{"formula": "TiMnCo₄Sn₂", "sg": "P4/nmm", "xc": "AM05", "density of states within about 0.4 eV of the Fermi energy [states/eV per atom]": 0.562, "spin polarization near EF [%]": 13.41, "largest local magnetic moment (spin contribution) [μ_B]": 3.256}